DFT results

Compound  Symmetry  Case  Method  Remark  Result  measured
Hf2TaTiSi8  Pm, #6  -  DFT-PBEsol  -  V/N 15.1 Å³ per atom  -
rutile WO2  P42/mnm  (100) surface, 10.0 Å film  WC  -  surface energy σ 1.88 J/m^2  -
MgZn3Ge2Si2N8  P1, #1  -  HSE06@PBE  -  calculated band-gap energy 4.32 eV  -
WSnS4  Pmma, #51  -  DFT (LDA)  doubtful: it relaxed to a cell whose proportions differ from the given one's by over 8%  formation enthalpy -0.47 eV atom⁻¹  -
FeMoSi2(001) surface  P21, #4  4.7 Å thin film  DFT-PBE  -  magnetization M 0.64 μ_B/atom  -
KCaCO3F  P-6m2  neutral Ca vacancy, 28-atom cell, from the pure elements  r²SCAN+rVV10  doubtful: it includes the strain energy of another functional's geometry  formation enthalpy 11.17 eV  -
Co4SiGe3  Cm, #8  -  SevenNet-l3i5 (machine-learned potential)  -  V/N 13.1 Å³ per atom  -
GST124 (GeSb2Te4)  R3m, #160  -  rev-vdW-DF2  -  a-axis lattice constant 4.285 Å; cell parameter along the c axis 41.22 Å; mass density 6.283 g/cc; average nearest-neighbour interatomic distance 2.992 Å; average interlayer spacing 13.74 Å  GeSb2Te4 (stable, layered, R-3m): density = 6.467 g/cm³ (calculated from lattice parameters)